Calculated properties

Task: estimate the r2SCAN meta-GGA result for B on Si's site next to C on O's site in alpha-quartz SiO2 [P3221] (charge +1, C1 symmetry, local vibrational mode: the 2nd highest of 4) (remark: its lab check passed, but had no case like this).
Answer: ¹¹B→¹⁰B isotope shift of the harmonic frequency for the defect's B atom 46.5 cm^-1

Task: estimate the CCSD(T)//ωB97X-D3(BJ) result for the removal of one hydrogen atom from an isolated RuH2Cl2 molecule to leave RuHCl2 (remark: not checked against measurements).
Answer: D_0 2.46 eV

Q: What does DFT (PBEsol) give for wurtzite AlN with Sc on 25% of the cation sites ((0001) film at +2% biaxial strain, one quasi-random Al36Sc12N48 cell, single domain) (remark: not checked against measurements)?
A: The piezoelectric modulus d33,f of a laterally clamped film along the surface normal is 17.95 pm/V.

Q: What does r²SCAN+rVV10 with PBEsol's Born charges and ε∞ give for perovskite SrTiO3 with 1 Ga for Ti and 1 Ta for Ti in 4 formula units (lowest arrangement found, stress-free, space group P4, pseudocubic axes a ≤ b ≤ c, single domain at 0 K and fixed strain) (remark: this method missed its lab check; functionals disagree on whether it's polar; the cell is polar, so this may be a frozen ferroelectric's response; omits the quantum motion that keeps real SrTiO3 non-polar)?
A: The mean static relative permittivity is 84.0, the ε_a(0) is 75.9, the static dielectric tensor component ε_bb is 75.9 and the static ε_r along c is 100.

Q: What does B3LYP-D4/C-PCM with no outer waters give for the aqueous [Ni(CHN4)(H2O)5]⁺ ion (octahedral, triplet, ligand bound by 1 ring N; ligand, in any protonation state: tetrazolate)?
A: The highest normal-mode frequency (harmonic) is 3822 cm^-1.

Task: estimate the HSE06 + Boltzmann transport with a constant relaxation time result for AuHf [P4/nmm, No. 129] (r²SCAN geometry) (remark: the same calculation in r2SCAN missed its lab check on Hall coefficients for a constant mean free path; a component's sign depends on the scattering that is assumed).
Answer: 295 K ordinary Hall coeff. (low field, B along a, − for electrons, + for holes) -0.519 ×10⁻¹⁰ m³/C, ordinary Hall resistivity per unit field ρ_H/B at 295 K for weak B along c (negative for electron-like conduction) 1.92 ×10⁻¹⁰ m³/C and direction-averaged ordinary low-field Hall coefficient R_H at 295 K (negative for electrons) 0.293 ×10⁻¹⁰ m³/C

Task: estimate the DFT (PBEsol) result for the band of the Hf-Cl stretch of Cl bonded to two Hf (mixed with the skeletal bend at Hf bonded to Cl and six O; one mode per cell) at the reacting site after the step O-H* + HfCl4 → O-HfCl3* + HCl on hydroxylated monoclinic HfO2(001) (bridging OH density 7.6 nm⁻²) (simulation cell of 1.1 nm²) (remark: not checked against measurements; the product may have lower forms; less sure, as it couples to atoms that were held).
Answer: IR band intensity per simulation cell (electric field along the surface normal) 0.0 km/mol

Q: What does a collision-limit estimate on ωB97M-V//PBE0-D3(BJ) give for the gas-phase reaction Ta(CH2Ph)Cl4 → TaCl4 + CH2Ph (remark: not checked against measurements)?
A: The log10 of an upper bound on the high-pressure rate constant in s⁻¹ at 200 °C is -0.1, the log10 of an upper bound on the high-pressure rate constant in s⁻¹ at 300 °C is 3.4 and the log10 of an upper bound on the high-pressure rate constant in s⁻¹ at 400 °C is 5.9.

Q: What does B2GP-PLYP-D3(BJ)//ωB97X-D3(BJ) give for gaseous InMe2I (name: iododimethylindium) (remark: not checked against measurements; probably a little low, as the bonds to iodine come out too short)?
A: The vertical detachment energy of the anion is 1.77 eV.

Task: estimate the B3LYP-D4/C-PCM result for transition state 3 of the ZrF3-OZr(OH)3 + HF2⁻ reaction in water (Zr–O scission pathway, cluster model of ZrO2) (3 further explicit waters, etchant at 1 mol/L, a path on which the metal first binds the new group; at this point: 2 H transfers).
Answer: length of the Zr–O bond to the leaving group 2.063 Å and magnitude of the imaginary wavenumber 575 cm^-1

Task: estimate the HSE06 on r²SCAN geometries result for a Zn atom (neighbours O at 1.85, 1.86 and 2.00 Å; nearest metal Ga at 3.13 Å; 4.3 Å from the defect) at interstitial H (charge 0; as H on metal; nearest metals In at 1.8 Å, Ga at 3.0 Å, Ga at 3.6 Å, Zn at 3.6 Å and Zn at 4.3 Å) in low-density amorphous InGaZnO4 (4.75 g/cm³) (remark: a learned potential made the glass; the structure isn't a minimum in HSE06; the isotropic part lacks core polarization; this form is never the stable one in HSE06).
Answer: a_iso(⁶⁷Zn) -11.9 MHz, smallest-magnitude principal component of the zinc-67 hyperfine interaction -9.1 MHz, intermediate-magnitude principal component of the zinc-67 hyperfine interaction -11.8 MHz and largest-magnitude ⁶⁷Zn A-tensor principal component -14.9 MHz

Task: estimate the ωB97M-V//ωB97X-D3(BJ) result for the gas-phase dissociative ionization e⁻ + GaMe2(StBu) → GaMe2⁺ + StBu + 2 e⁻ (remark: not checked against measurements).
Answer: thermochemical threshold at 0 K 9.49 eV

Q: What does HSE06 hybrid DFT give for interstitial H near the a-Al2O3/a-In3GaZn2O8 interface (amorphous Al2O3 layer, 0.2 Å away from interface 2, bonded to 1 oxygen when the charge is +1 and to 1 gallium when it is -1) (remark: one site in one model; one charge is only metastable; the H stays a proton, with its electrons on the stack's own atoms; this method missed its lab check; includes rebonding)?
A: The unrelaxed trap level (0 → +1, initial-state geometry) above the valence band top of amorphous In3GaZn2O8 is 1.28 eV, the E_rel (q: 0 → +1, after the vertical transition) is 3.17 eV and the total mass-weighted displacement, +1/0 is 10.4 amu^½ Å.

Task: estimate the r²SCAN + Boltzmann transport with a constant relaxation time result for LuNiGe [Pnma] (r2SCAN structure, axes b < a < c) (remark: this method missed its lab check on Hall coefficients for a constant mean free path; so anisotropic that a polycrystal's value can lie far from the mean).
Answer: 295 K ordinary Hall coeff. (low field, B along a, − for electrons, + for holes) 5.98 ×10⁻¹⁰ m³/C, ordinary R_H at 295 K (H ∥ b, low-field limit, negative if electron-like) 0.604 ×10⁻¹⁰ m³/C, ordinary Hall resistivity per unit field ρ_H/B at 295 K for weak B along c (negative for electron-like conduction) 2.83 ×10⁻¹⁰ m³/C and direction-averaged ordinary low-field Hall coefficient R_H at 295 K (negative for electrons) 3.14 ×10⁻¹⁰ m³/C

Q: What does B3LYP-D4/C-PCM with 12 explicit outer waters give for Ir(NH3)2(H2O)4³⁺ (aq) (octahedral, S = 0)?
A: The avg. d(Ir–NH3) is 2.061 Å, the mean Ir–O(aqua) distance is 2.091 Å, the number of hydrogen bonds accepted from the solute by outer-shell water molecules is 10 and the number of H-bonds accepted from outer-shell waters is 3.

Task: estimate the harmonic transition-state theory on RPBE//rev-vdW-DF2 result for the SiCl_ads → Cl_ads + Si_ads step on the Si-terminated NiSi2(111) surface (remark: the barrier may be too low, as DFT didn't follow the whole path).
Answer: log10 of the forward rate constant in s⁻¹ at 200 °C 8.1, log10 of the forward rate constant in s⁻¹ at 300 °C 8.9, log10 of the forward rate constant in s⁻¹ at 400 °C 9.4 and log10 of the reverse rate coefficient in s⁻¹ per surface site at 300 °C, for unit coverages of the reacting species 4.3

Q: What does r²SCAN-D4//ωB97X-D3(BJ) give for the gas-phase dissociative electron attachment e⁻ + SiH3(CH2SiMe3) → SiH3⁻ + CH2SiMe3 (remark: not checked against measurements)?
A: The thermochemical threshold at 0 K is 2.17 eV.

Task: estimate the HSE06 hybrid DFT result for an O atom (bonded to 1 P at 1.63 Å and 1 Si at 1.64 Å with an angle of 151°; bonded to the added P; at the Si0.75Ge0.25/SiO2 interface at the channel's lower face) at a Si dangling bond (backed by two Ge and one O) with P in place of the Si (charge 0; 0.3 Å into the Si0.75Ge0.25 from the Si0.75Ge0.25/SiO2 interface at the channel's lower face) in a stack of HfO2/SiO2 on Si0.75Ge0.25(001) strained to Si (remark: one small model of the interface; the alloy is an ordered stand-in).
Answer: net charge on O from ground-state IAO population analysis -0.85 e

Task: estimate the RPBE//rev-vdW-DF2 result for the dissociation of adsorbed SiClF3 into adsorbed SiClF2 and F on the Co/Si-terminated CoSi(100) surface (remark: only an estimate, as no saddle converged; the reactant is unbound in this method, so this means little).
Answer: energy barrier for the surface reaction from the adsorbed initial state 0.88 eV

Q: What does optB88-vdW//r²SCAN+rVV10 give for the reaction MoCl5 → MoCl4* + Cl* at a full inhibitor layer of pentanenitrile (bound by BuCN → C5H8N* + ½ H2; 2.6 per nm²) on bare Mo(110) (1.54 nm² cell) (remark: not checked against measurements; other bonds change too)?
A: The ΔE, separated reactants → adsorbed products is -2.01 eV.

Task: estimate the RPBE result for Ta at the interface of a Σ7 (0001) twist bicrystal of hcp Ru (areal solute density 0.75 atoms/nm²) (remark: the same calculation in r2SCAN missed its lab check).
Answer: strongest-binding-site segregation energy, relative to the most stable site in bulk Ru (negative if bound) -0.31 eV

Q: What does r2SCAN meta-GGA give for Si3Ge (space group P-4m2) in which N replaces 6.25% of the Ge atoms (7.5×10²⁰ cm⁻³) (ordered alloy, periodic array of neutral dopants, at the undoped r2SCAN lattice, site symmetry m, no spin-orbit coupling) (remark: not checked against measurements; another form is close in energy, and other methods may prefer it)?
A: The energy of the conduction valley at 0.33 of the way from Γ to Z relative to the band edge (undoped host) is 0.189 eV and the change on doping in the energy of the conduction valley at 0.33 of the way from Γ to Z relative to the band edge is -0.046 eV.

Q: What does rev-vdW-DF2//r²SCAN+rVV10 give for the reaction H2(g) → H* + H* (dissociative adsorption; H goes to the Al rest atom and H to the Al adatom) at an adatom and the nearest rest atom (bare Al and bare Al) on clean AlN(0001)-2×2 with Al adatoms (1.00 nm² cell) (remark: r2SCAN+rVV10 missed its lab check on barriers)?
A: The E_a (from the adsorbed state) is 0.07 eV, the E(TS) − E(separated reactants) is -0.16 eV and the activation energy of the backward reaction is 1.23 eV.

Q: What does r²SCAN+rVV10 give for one Hf atom on a perfect, vacancy-free 1H-MoSe2 ML sheet (freestanding) (remark: not checked against measurements; the top is a crossing of two electronic states; a lower path may be missing; the highest hop lies on one face, not in the crossing; assumes that the spin changes freely; a lower state that displaces an atom of the sheet isn't counted)?
A: The activation energy for penetration of the sheet from its lowest-energy site is 1.67 eV.

Task: estimate the TASK on r²SCAN geometries result for GaAs (F-43m) with Al on 6.25% of the Ga sites (1.4×10²¹ cm⁻³) (periodic array of neutral dopants, at the undoped r2SCAN lattice, no spin-orbit coupling) (remark: not checked against measurements).
Answer: rms electron–impurity matrix element times supercell volume at momentum transfer 1.11 Å⁻¹, 0.41 eV from the band edge 45 eV Å³

Q: What does r²SCAN-D4//ωB97X-D3(BJ) give for the gas-phase dissociative ionization e⁻ + Ge(CH2Ph)Cl3 → Ge(CH2Ph)Cl2⁺ + Cl + 2 e⁻ (remark: not checked against measurements)?
A: The thermochemical threshold at 0 K is 11.22 eV.

Task: estimate the r²SCAN-D4//ωB97X-D3(BJ) result for the gas-phase dissociation SiH2(NHtBu)2 → SiH2(NHtBu) + NHtBu (remark: not checked against measurements).
Answer: D_0 3.94 eV

Task: estimate the HSE06 hybrid DFT result for vanadium (V, which isn't a vacancy) on Si's site in diamond cubic Si [Fd-3m] (charge 0, spin 1/2, about D2d symmetry, nucleus: Si with 4 Si at 2.35 to 2.36 Å, 5.98 Å from the atom with the most spin, mean of 8 alike) (remark: the ground state is unsure; sensitive to the k-mesh; the isotropic part lacks core polarization).
Answer: smallest-magnitude principal value of the ²⁹Si hyperfine tensor 4.16 MHz, intermediate-magnitude principal value of the ²⁹Si hyperfine tensor 4.28 MHz and silicon-29 hyperfine interaction along the principal axis of strongest coupling 7.25 MHz

Task: estimate the scalar-relativistic CCSD(T) result for an isolated Ca⁰–Se⁰ atom pair (lowest state identified, spin-unrestricted SCF) (remark: unlike r2SCAN's).
Answer: net unpaired electron count at an internuclear distance of 1.2 Å 0.00

Q: What does LDA on r²SCAN+rVV10 geometries give for Si-for-Hf substitution at the (010)-plane 180° ferroelectric domain wall in o-phase (Pca2_1) HfO2 (with the tetragonal pattern reversed and the polar layers in register, which is locally Pbca, charge 0, defect at (0, 0, 0) of the non-polar parent's cell, one defect per 53 Å² of wall, wall moving with oxygen staying in its cation tetrahedron) (remark: not checked against measurements)?
A: The barrier to the wall stepping through the defect in the more favorable direction is 1.389 eV, the ΔE‡ of the domain-wall step through the defect, harder direction is 1.749 eV, the overall migration barrier of the domain wall past the defect in the easier direction is 1.986 eV, the overall energy barrier for the domain wall to pass the defect, harder direction is 1.986 eV and the intrinsic domain-wall motion barrier (no defect) for the same wall area is 1.975 eV.

Q: What does transition-state theory on optB88-vdW//r²SCAN+rVV10 give for MoO2Cl2 adsorbed on wurtzite CoO(0001) with 5.7 bridging OH per nm² (a model of cobalt's native oxide) (1.40 nm² cell) (remark: not checked against measurements; includes a rearrangement of the surface; this method nearly closes the oxide's gap)?
A: The Arrhenius desorption activation energy of the intact molecule at 250 °C is 2.73 eV, the decadic logarithm of the molecular desorption rate constant in s⁻¹ at 150 °C is -14.9, the decadic logarithm of the molecular desorption rate constant in s⁻¹ at 250 °C is -8.7, the decadic logarithm of the molecular desorption rate constant in s⁻¹ at 350 °C is -4.5 and the decadic logarithm of the molecular desorption rate constant in s⁻¹ at 450 °C is -1.5.

Q: What does r2SCAN meta-GGA give for the Si_Al + N_i defect complex in Al [Fm-3m, No. 225] (108-site supercell, pair distance 1.78 Å, no shared host neighbors, N coordinated to 3 Al)?
A: The shortest nitrogen-aluminum distance is 1.89 Å.